DFT results

Q: What does DFT (PBEsol) give for orthorhombic TiVCr2N4 [Pmmm, #47] (at 4 GPa) (remark: doubtful)?
A: The R at 589 nm is 56.32 %, the refractive index at a wavelength of 589 nm is 2.174, the 589 nm extinction coefficient is 3.136, the refractive index at a wavelength of 193 nm is 2.292 and the 193 nm extinction coefficient is 1.924.

Task: estimate the rSCAN result for trigonal FePtSe [P-3m1, #164].
Answer: R at 589 nm 42.01 %, refractive index at a wavelength of 589 nm 2.585, 589 nm extinction coefficient 2.231, refractive index at a wavelength of 193 nm 1.750 and 193 nm extinction coefficient 1.773

Q: What does TM give for orthorhombic CoB [Pnma, #62]?
A: The R at 589 nm is 61.30 %, the refractive index at a wavelength of 589 nm is 2.958, the 589 nm extinction coefficient is 3.862, the refractive index at a wavelength of 193 nm is 2.100 and the 193 nm extinction coefficient is 1.966.

Q: What does DFT (PBEsol) give for trigonal Ti9In2GaN3 [P-3m1, #164]?
A: The R at 589 nm is 55.21 %, the refractive index at a wavelength of 589 nm is 4.650, the 589 nm extinction coefficient is 3.100, the refractive index at a wavelength of 193 nm is 1.181 and the 193 nm extinction coefficient is 2.373.

Task: estimate the DFT-LDA result for rhombohedral KNaLiAu3P2 [R3m, #160] (remark: doubtful).
Answer: R at 589 nm 34.67 % and 589 nm extinction coefficient 1.525

Task: estimate the r2SCAN meta-GGA result for MgPd5Sn [P4/mmm].
Answer: R at 589 nm 59.34 %, refractive index at a wavelength of 589 nm 2.861, 589 nm extinction coefficient 3.639, refractive index at a wavelength of 193 nm 1.096 and 193 nm extinction coefficient 1.536

Task: estimate the DFT (PBEsol) result for monoclinic YScCu2Te4 [P2/m, #10].
Answer: R at 589 nm 38.77 %, refractive index at a wavelength of 589 nm 3.329, 589 nm extinction coefficient 1.734, refractive index at a wavelength of 193 nm 1.630 and 193 nm extinction coefficient 2.077

Q: What does DFT (PBEsol) give for trigonal W2Si [P-31m, #162] (+1% biaxial strain in the (0001) plane)?
A: The R at 589 nm is 50.72 %, the refractive index at a wavelength of 589 nm is 4.601, the 589 nm extinction coefficient is 2.443, the refractive index at a wavelength of 193 nm is 1.446 and the 193 nm extinction coefficient is 2.604.

Q: What does DFT (PBEsol) give for hexagonal Hf4SnC3 [P6_3/mmc, #194]?
A: The R at 589 nm is 49.86 %, the refractive index at a wavelength of 589 nm is 3.215, the 589 nm extinction coefficient is 2.807, the refractive index at a wavelength of 193 nm is 1.763 and the 193 nm extinction coefficient is 1.829.

Q: What does DFT (PBEsol) give for A15 Mo3Si?
A: The R at 589 nm is 56.07 %, the refractive index at a wavelength of 589 nm is 4.138, the refractive index at a wavelength of 193 nm is 1.783 and the 193 nm extinction coefficient is 2.683.

Q: What does r2SCAN meta-GGA give for Nb5Mo3 [P4/mmm] (at 15 GPa)?
A: The R at 589 nm is 60.65 %, the refractive index at a wavelength of 589 nm is 3.465, the 589 nm extinction coefficient is 3.909, the refractive index at a wavelength of 193 nm is 1.067 and the 193 nm extinction coefficient is 3.303.

Q: What does r²SCAN+D3(BJ) give for rhombohedral VZr2S3Se3 [R3, #146]?
A: The R at 589 nm is 37.47 %, the refractive index at a wavelength of 589 nm is 3.436, the 589 nm extinction coefficient is 1.518, the refractive index at a wavelength of 193 nm is 1.718 and the 193 nm extinction coefficient is 1.903.